formula; symmetry; method; result
Be2RaN2; I4/mcm, tetragonal; r²SCAN; "principal EFG component Vzz at the N site 3.48 ×10²¹ V/m²; EFG asymmetry parameter η at the N site 0.50; N NQCC (absolute value) 1.72 MHz; highest N NQR frequency 1.50 MHz"
UIClF; R3m, rhombohedral; r2SCAN+rVV10; "principal EFG component Vzz at the I site 6.50 ×10²¹ V/m²; EFG asymmetry parameter η at the I site 0.03; I NQCC (absolute value) 108 MHz; highest I NQR frequency 32.4 MHz; principal EFG component Vzz at the Cl site -0.126 ×10²¹ V/m²; EFG asymmetry parameter η at the Cl site 0.28"
Ga2TaZr; Pnma, orthorhombic; r²SCAN; "principal EFG component Vzz at the Zr site 7.85 ×10²¹ V/m²; EFG asymmetry parameter η at the Zr site 0.61; Zr NQCC (absolute value) 33.4 MHz; highest Zr NQR frequency 9.44 MHz; principal EFG component Vzz at the Ta site -10.7 ×10²¹ V/m²; EFG asymmetry parameter η at the Ta site 0.54"
V2Ta2PbO11; R-3m, rhombohedral; r²SCAN; "principal EFG component Vzz at the V site -0.093 ×10²¹ V/m²; EFG asymmetry parameter η at the V site 0.00; V NQCC (absolute value) 0.117 MHz; highest V NQR frequency 0.025 MHz"
ZrTlRb2OF5; I4mm, tetragonal; r²SCAN; "principal EFG component Vzz at the Zr site -11.6 ×10²¹ V/m²; EFG asymmetry parameter η at the Zr site 0.00; Zr NQCC (absolute value) 49.4 MHz; highest Zr NQR frequency 14.8 MHz; principal EFG component Vzz at the O site -3.29 ×10²¹ V/m²; EFG asymmetry parameter η at the O site 0.00"
Yb2MgRuO6; R-3; r²SCAN; "principal EFG component Vzz at the Mg site 0.74 ×10²¹ V/m²; EFG asymmetry parameter η at the Mg site 0.04; Mg NQCC (absolute value) 3.55 MHz; highest Mg NQR frequency 1.07 MHz; principal EFG component Vzz at the Ru site -8.40 ×10²¹ V/m²; EFG asymmetry parameter η at the Ru site 0.04"
AlZn11La; C2/m, monoclinic; r²SCAN; "principal EFG component Vzz at the La site 2.44 ×10²¹ V/m²; EFG asymmetry parameter η at the La site 0.32; La NQCC (absolute value) 12.1 MHz; highest La NQR frequency 2.57 MHz; principal EFG component Vzz at the Al site -0.87 ×10²¹ V/m²; EFG asymmetry parameter η at the Al site 0.56"
Tl4OSe; P21/m; r2SCAN+rVV10; "principal EFG component Vzz at the O site -0.82 ×10²¹ V/m²; EFG asymmetry parameter η at the O site 0.47; O NQCC (absolute value) 0.505 MHz; highest O NQR frequency 0.146 MHz; principal EFG component Vzz at the Se site 2.75 ×10²¹ V/m²; EFG asymmetry parameter η at the Se site 0.90"
Ce2NaRb3Se6; C2/m, monoclinic; r2SCAN+rVV10; "principal EFG component Vzz at the Na site 0.32 ×10²¹ V/m²; EFG asymmetry parameter η at the Na site 0.35; Na NQCC (absolute value) 0.806 MHz; highest Na NQR frequency 0.412 MHz; principal EFG component Vzz at the Ce site 3.83 ×10²¹ V/m²; EFG asymmetry parameter η at the Ce site 0.10"
Rb2CoCl4; Pnma; r2SCAN+U+rVV10; "principal EFG component Vzz at the Co site -0.92 ×10²¹ V/m²; EFG asymmetry parameter η at the Co site 0.95; Co NQCC (absolute value) 9.32 MHz; highest Co NQR frequency 1.80 MHz"
Sc3Ni8Ga; R3m; r²SCAN; "principal EFG component Vzz at the Ga site -0.45 ×10²¹ V/m²; EFG asymmetry parameter η at the Ga site 0.00; Ga NQCC (absolute value) 1.85 MHz; highest Ga NQR frequency 0.923 MHz"
SnTl2MnPo4; I-42m, tetragonal; r2SCAN+rVV10; "principal EFG component Vzz at the Mn site -0.175 ×10²¹ V/m²; EFG asymmetry parameter η at the Mn site 0.00; Mn NQCC (absolute value) 1.40 MHz; highest Mn NQR frequency 0.419 MHz; principal EFG component Vzz at the Tl site 2.45 ×10²¹ V/m²; EFG asymmetry parameter η at the Tl site 0.41"
TlHSeO3; P-1; r²SCAN; "principal EFG component Vzz at the Tl site -5.05 ×10²¹ V/m²; EFG asymmetry parameter η at the Tl site 0.64; principal EFG component Vzz at the H site 2.73 ×10²¹ V/m²; EFG asymmetry parameter η at the H site 0.14; H NQCC (absolute value) 0.189 MHz; highest H NQR frequency 0.148 MHz"
C34H32Cl4CuN6O2; P-1, triclinic; r2SCAN+rVV10; "principal EFG component Vzz at the Cu site -4.64 ×10²¹ V/m²; EFG asymmetry parameter η at the Cu site 0.13; Cu NQCC (absolute value) 24.7 MHz; highest Cu NQR frequency 12.4 MHz; principal EFG component Vzz at the O site -19.1 ×10²¹ V/m²; EFG asymmetry parameter η at the O site 0.89"
Ag5SbO5; C2/m, monoclinic; r²SCAN; "principal EFG component Vzz at the Sb site 11.7 ×10²¹ V/m²; EFG asymmetry parameter η at the Sb site 0.28; Sb NQCC (absolute value) 153 MHz; highest Sb NQR frequency 45.3 MHz"
PaSr2CsO5; Immm, orthorhombic; r²SCAN; "principal EFG component Vzz at the Cs site 13.8 ×10²¹ V/m²; EFG asymmetry parameter η at the Cs site 0.13; Cs NQCC (absolute value) 1.15 MHz; highest Cs NQR frequency 0.245 MHz; principal EFG component Vzz at the Sr site 6.65 ×10²¹ V/m²; EFG asymmetry parameter η at the Sr site 0.12"